{"compound": "a-In-Ga-O (In:Ga = 2:1) containing an H_i defect", "system": "average over 4 sites with 2 In around the site", "method": "DFT-HSE06", "remark": "a learned potential made the glass; not checked against measurements; in r2SCAN it would probably ionise first at some sites; a larger cell would probably lower r2SCAN's barrier at most sites", "minimum barrier for a single hop converting M–H to hydroxyl, q = -1 [eV]": 1.14}
{"compound": "wurtzite AlN", "space_group": "P6₃mc", "system": "interstitial cobalt atom, defects of charge -1 at 1 × 10²⁰ cm⁻³, no scattering by free electrons or holes", "method": "r²SCAN + T-matrix and Boltzmann transport", "remark": "this method missed its lab check on dopants that give free carriers; the defect's scattering is probably a little low", "phonon thermal conductivity normal to the c-axis at 300 K [W m-1 K-1]": 136, "phonon thermal conductivity parallel to the c-axis at T = 300 K [W m-1 K-1]": 135}
{"compound": "Mg adatom at a close-packed Ag(100) step", "method": "DFT-PBEsol", "remark": "the same calculation in r2SCAN+rVV10 missed its lab check on metal adatoms", "step-foot adsorption energy, E_ads = E(slab+atom) − E(slab) − E(atom) [eV]": -2.166}
{"compound": "molybdenum (321) surface with adsorbed MoO₃", "system": "periodic surface cell of 1.11 square nanometres", "method": "RPBE//rev-vdW-DF2", "remark": "not checked against measurements; at best metastable in rev-vdW-DF2", "average adsorption energy per adsorbate at a coverage of 5.4 nm⁻² (negative if bound) [eV]": -4.76}
{"compound": "a-InGaZnO (In:Ga:Zn = 3:1:1)", "system": "O atom (bonded to 2 In, 1 Ga and 1 Zn at 1.85 to 2.64 Å), pristine structure from quench run 7", "method": "HSE06 on r²SCAN geometries", "remark": "such values missed their lab check; a learned potential made the glass", "¹⁷O C_Q [MHz]": 3.88}
{"compound": "HfO₂(001) (monoclinic, clean surface)", "system": "surface O atom (bonded to 2 Hf, and to Al of the adsorbate; 0.1 Å above the adsorbate-free surface's top heavy atom; O-Hf 2.03 to 2.19 Å, O-adsorbate Al 1.83 Å) beside reacted AlEt3 (split into C4H10Al (on Hf and O) and C2H5 (on Hf)), at a coverage of 0.95/nm²", "method": "r²SCAN on r²SCAN+rVV10 geometries", "remark": "the surface is metastable, as it has a lower form; other products may be lower", "net Bader charge of the oxygen atom in the ground state [e]": -1.44, "QTAIM charge of O in the presence of the core hole, including the hole's charge [e]": -0.85}
{"compound": "single Mo adatom on monolayer h-BN under 3% of biaxial tension", "method": "transition-state theory on rev-vdW-DF2", "remark": "the same calculation in r2SCAN+rVV10 missed its lab check on barriers; a barrier under about 0.01 eV isn't resolved; the prefactor is assumed, and may be tenfold off; only a scale, as the barrier is under 3 kT", "per-path rate constant for hopping in the lowest-barrier direction at 25 °C [s⁻¹]": 5.1e+12, "per-path rate constant for hopping in the lowest-barrier direction at 100 °C [s⁻¹]": 6.7e+12, "per-path rate constant for hopping in the lowest-barrier direction at 250 °C [s⁻¹]": 9.8e+12, "per-path rate constant for hopping in the lowest-barrier direction at 400 °C [s⁻¹]": 1.3e+13}
{"compound": "α-cristobalite SiO₂(101) with a single-silanol density of 4.9 nm⁻²", "system": "reaction O-SiH2(NHtBu)* + NH3 → O-SiH(NH2)(NHtBu)* + H2 (co-reactant's ligand exchange; following O-H* + SiH2(NHtBu)2 → O-SiH2(NHtBu)* + tBuNH2; the grafted Si is bonded to one O of the surface), computational cell spanning 1.63 nm^2", "method": "transition-state theory on RPBE//r²SCAN+rVV10", "remark": "r2SCAN+rVV10 missed its lab check on barriers; a higher saddle may lie on the way", "log10(kf/s⁻¹) at 300 °C starting from the adsorbed pre-reaction complex": -3.2, "log10(kf/s⁻¹) at 400 °C starting from the adsorbed pre-reaction complex": -1.2}
{"compound": "amorphous In-Ga oxide (In:Ga = 1:5)", "system": "O atom (bonded to 2 In and 2 Ga; 2.96 Å from the defect) at interstitial H (charge +1; as a hydroxyl; nearest metals Ga at 2.3 Å, In at 2.6 Å, Ga at 2.7 Å, In at 2.9 Å and In at 2.9 Å)", "method": "DFT-r2SCAN", "remark": "such values missed their lab check; a learned potential made the glass", "¹⁷O C_Q [MHz]": -4.36, "EFG asymmetry parameter η": 0.18}
{"compound": "the aqueous cleavage of the Si-Cl bond of Si(SiH3)3-Cl (a cluster model of silicon after a halogen's etch) by H3PO4", "system": "3 further explicit waters, etchant at 1 mol/L, associative path", "method": "ωB97M-V/C-PCM//B3LYP-D4", "remark": "this method missed its lab check; no saddle was found, so a constrained structure stands in for it", "ΔG_TS2 relative to the free reactants (Si-Cl breaking, T = 25 °C) [kJ/mol]": 52.2}
{"compound": "corundum (Al₂O₃)", "system": "fluorine dopant on an oxygen site paired with a zinc dopant on an aluminum site, charge -1, spin 1/2, about C1 symmetry, nucleus: Al with 6 O at 1.85 to 1.98 Å, 4.71 Å from the atom with the most spin", "method": "PBEsol on HSE06 geometries", "remark": "this charge is never the stable one", "quadrupole coupling constant CQ(²⁷Al) [MHz]": 1.92, "N↑ − N↓ in the atom's Voronoi cell [electrons]": 0.010}
{"compound": "RhAl", "space_group": "Pm-3m", "system": "Mg in solid solution, chemical-potential range limited by precipitation of the pure elements or by vacancies forming spontaneously, without other compounds as competing phases", "method": "optB86b-vdW on r²SCAN geometries", "remark": "the same calculation in r2SCAN missed its lab check; this route is in doubt", "Q (V_Rh mechanism, equilibrium, Rh-rich, from the most stable site) [eV]": 9.24, "equilibrium Ea for Rh-vacancy-assisted diffusion from the ground-state site, Al-rich [eV]": 4.04}
{"compound": "amorphous Ga-Zn oxide (Ga:Zn = 2:1)", "system": "Ga atom (bonded to 4 O at 1.79 to 1.88 Å) (the lower in coupling of 2 such), defect-free, quenched sample 4", "method": "DFT-r2SCAN", "remark": "such values missed their lab check; a learned potential made the glass", "⁷¹Ga quadrupolar coupling constant C_Q [MHz]": -20.0, "EFG asymmetry parameter η": 0.51}
{"compound": "Sc(N(CH3)2)3 adsorbed on Al/Sc-terminated Al3Sc(111) precovered with 3.4 CH3CH(CH2)CH3 per nm²", "system": "2.03 nm² cell", "method": "RPBE//rev-vdW-DF2", "remark": "a rough estimate, and no saddle; the path's top lies elsewhere", "energy cost of forcing the molecule through the layer, with respect to the gas [eV]": 4.57}
{"compound": "Al at the coincidence-site interface joining Ru(0001) to TiN(001)", "system": "A = 1.01 nm² per solute, coincidence lattice of 16:11 surface meshes, azimuthal rotation 4.3°, TiN strained by 3.1% and -0.2%", "method": "DFT-r2SCAN", "remark": "this method missed its lab check; an idealized interface, with no sites tried inside the TiN", "effect of solute on work of separation, per solute atom, Rice-Wang (positive = cohesion-enhancing, negative = embrittling), TiN-side fracture surface carrying the solute [eV]": 2.26, "change in ideal work of separation per unit area on solute segregation, solute remaining on the TiN surface [J/m^2]": 0.36}
{"compound": "amorphous In-Ga-Zn oxide (In:Ga:Zn = 1:2:1)", "system": "O atom (bonded to 2 In and 1 Ga at 1.86 to 2.19 Å), defect-free, quenched sample 8", "method": "DFT-r2SCAN", "remark": "such values missed their lab check; a learned potential made the glass; the sign means little, as η is near 1", "¹⁷O C_Q [MHz]": -4.53, "EFG asymmetry parameter η": 0.94}
{"compound": "AlH(CH₃)₂(a) → AlH(CH₃)(a) + CH₃(a) on Al-terminated Al₃Ta(110) with 8.6 adsorbed CH₃O per nm²", "system": "periodic surface cell of 1.4 square nanometres", "method": "optB88-vdW//rev-vdW-DF2", "remark": "the same calculation in rev-vdW-DF2 missed its lab check on clean surfaces' barriers; the layer has a lower arrangement that the search missed; the surface itself rearranges; the layer rearranges into a higher form than its reference, and a lower one may exist; only an estimate, as no saddle converged", "energy of the activated complex relative to the reactant in the gas phase [eV]": 0.41}
{"compound": "Si(111) with adsorbed H covering the rest of the surface", "system": "band of the scissor of SiH2 bonded to Cl and Si (one mode per cell) at the reacting site after the step SiH2Cl2(g) → SiH2Cl* + Cl* (at two neighbouring top atoms (bare Si and bare Si)), slab model with a cell area of 1.2 nm²", "method": "DFT-PBEsol", "remark": "not checked against measurements; the product may have lower forms", "infrared intensity I⊥ (per cell, field perpendicular to the surface plane) [km/mol]": 8.5}
{"compound": "cubic Y₂O₃", "system": "fluorine dopant on an oxygen site paired with a fluorine dopant on an oxygen site, charge -1, spin 1/2, about C1 symmetry, nucleus: O with 4 Y at 2.22 to 2.28 Å, 3.97 Å from the atom with the most spin", "method": "PBEsol on HSE06 geometries", "remark": "the sign means little, as η is near 1", "¹⁷O nuclear quadrupole coupling e²Qq/h [MHz]": -0.80}
{"compound": "HfSiO₄ in the amorphous state", "system": "reaction Hf-O + H2S → Hf-SH + H-O of one molecule with one Hf-O bond, at a typical 2.06 Å bond making Hf–O–Hf angles of 111° and 115°, target Hf bonded to 6 O, leaving O to 3 Hf", "method": "transition-state theory on r²SCAN+rVV10", "remark": "not checked against measurements; a learned potential made the glass; other bonds change too; the search is unsure in glasses with a metal; the attacked bond doesn't fully break; no tunnelling or back reaction", "log10 of the first-order rate constant in s⁻¹ at 400 °C for a molecule adjacent to the bond": 8.6, "log10 of the rate in s⁻¹, normalized per bond, at the equilibrium gas loading for 1 bar and 400 °C": -6.7, "log10 of the first-order rate constant in s⁻¹ at 900 °C for a molecule adjacent to the bond": 10.6, "log10 of the rate in s⁻¹, normalized per bond, at the equilibrium gas loading for 1 bar and 900 °C": -1.8}
{"compound": "bare Nb(110) substrate", "system": "ordered monolayer of the amine C4H11N (R-NH2 → RNH2*, R = butyl)", "method": "BEEF-vdW on rev-vdW-DF2 geometries", "remark": "not checked against measurements; a small difference, which magnifies errors", "differential reaction energy per molecule from 3.72 to 4.34 molecules/nm² (negative = favorable) [eV]": -1.3, "differential reaction energy per molecule from 4.34 to 5.21 molecules/nm² (negative = favorable) [eV]": 0.1}
{"compound": "hexagonal La₂O₃", "system": "nitrogen dopant on an oxygen site paired with a lanthanum-site vacancy, charge +4, at a 4-fold site of O, C1 symmetry, atom: the defect's N, with 3 O and 2 La as neighbours", "method": "DFT-r2SCAN", "Einstein frequency along the stiffest axis (all other atoms fixed) [cm^-1]": 1240, "Einstein wavenumber along the intermediate principal axis (all other atoms fixed) [cm^-1]": 1134, "lowest vibrational wavenumber from the single-atom partial Hessian (all other atoms frozen) [cm^-1]": 702}
{"compound": "amorphous In-Zn oxide (In:Zn = 2:1)", "system": "In atom (neighbours O at 2.05, 2.05, 2.13, 2.13 and 2.48 Å; nearest metal Zn at 3.21 Å; 3.12 Å from the defect) at interstitial H (charge +1; as a hydroxyl; nearest metals Zn at 2.3 Å, Zn at 2.4 Å, In at 2.7 Å, Zn at 2.9 Å and In at 2.9 Å)", "method": "LAK on r²SCAN geometries", "remark": "such values missed their lab check, which had only other elements; a learned potential made the glass", "¹¹⁵In quadrupolar coupling constant C_Q [MHz]": 203, "EFG asymmetry parameter η": 0.78}
{"compound": "gas-phase dissociation MoCl(NCMe)2 → MoCl(NCMe) + MeCN", "system": "NCMe: acetonitrile", "method": "r²SCAN-D4//ωB97X-D3(BJ)", "remark": "not checked against measurements; a ground state's spin is unsure", "D_0 [eV]": 2.13}
{"compound": "bare Ta(110)", "system": "reacted InMe3 (split into CH3In (on Ta) and 2 × CH3 (on Ta)), coverage 0.81 per nm²", "method": "r²SCAN on r²SCAN+rVV10 geometries", "remark": "other products may be lower", "work function Φ of the adsorbate/substrate system [eV]": 4.13}
{"compound": "Al₄Sb₃As", "space_group": "P-43m", "system": "iodine dopant on an arsenic site, chemically ordered alloy", "method": "r²SCAN+rVV10 with HSE06 band edges", "remark": "a charge may not be stable", "E_ZPL (hole capture, initial charge +1) [eV]": 1.16, "relaxation energy for hole capture in charge state +1 [eV]": 0.58, "⟨ħω⟩ (h⁺ capture, initial q = +1) [meV]": 13, "Huang–Rhys factor (lower bound) for hole capture in the +1 charge state": 45.2, "classical hole capture barrier from the configuration coordinate diagram (initial charge +1) [eV]": 0.14, "emission FWHM at 300 K for hole capture in charge state +1 [eV]": 0.41}
{"compound": "a-InGaZnO (In:Ga:Zn = 4:1:1)", "system": "O atom (bonded to 4 In at 2.15 to 2.28 Å), pristine structure from quench run 6", "method": "DFT-r2SCAN", "remark": "such values missed their lab check; a learned potential made the glass", "¹⁷O C_Q [MHz]": -4.37, "EFG asymmetry parameter η": 0.82}
{"compound": "adsorbate-free Ir(111)", "system": "band of the skeletal bend at C bonded to three C (mixed with the skeletal bend at CH bonded to two C and Ir; skeletal bend at CH bonded to two C and Pt; one mode per cell) at the reacting site after the step Pt(MeCp)Me3 → Pt(MeCp)Me2* + Me*, slab model with a cell area of 1.0 nm²", "method": "r²SCAN+rVV10", "remark": "other bonds also changed, which the equation doesn't show; the product may have lower forms", "contribution of the assigned motion to the band [%]": 24}
{"compound": "SiHCl₃* ⟶ SiHCl₂* + Cl* on a 5.1 nm⁻² F-precovered, Si-terminated PtSi(011) surface (b < a < c)", "system": "periodic surface cell of 1.58 square nanometres", "method": "optB88-vdW//rev-vdW-DF2", "remark": "the same calculation in rev-vdW-DF2 missed its lab check on clean surfaces' barriers; the surface itself rearranges; the layer rearranges into a higher form than its reference, and a lower one may exist", "reverse activation energy relative to the separately adsorbed products [eV]": 1.64}
{"compound": "gaseous Si(OMe)3(Me-amd)", "system": "name: (N,N'-dimethylacetamidinato)trimethoxysilane", "method": "ωB97X-D3(BJ)", "Hirshfeld partial charge on silicon [e]": 0.54, "minimum q_Hirshfeld among the OMe ligands [e]": -0.16, "highest charge on one methoxido ligand from Hirshfeld population analysis [e]": -0.15, "ligand charge (Hirshfeld), N,N'-dimethylacetamidinate [e]": -0.07}
{"compound": "aqueous cleavage of the Si-Si bond of SiH(OSiH3)(SiH3)-SiH3 (a cluster model of silicon's native oxide) by water (helped by NH3)", "system": "extra explicit waters: 3, etchant: 1 M, mechanism: associative", "method": "LC-ωPBE-D3(BJ)/SMD//B3LYP-D4", "remark": "this method missed its lab check", "G_rel of the product complex (25 °C, reference: infinitely separated reactants) [kJ/mol]": -70.6}
{"compound": "Y₂Si₂O₇ in the amorphous state", "system": "based on 5 structures with 110 atoms each", "method": "r²SCAN+rVV10", "remark": "a learned potential made the glass", "density [g/cm³]": 4.00}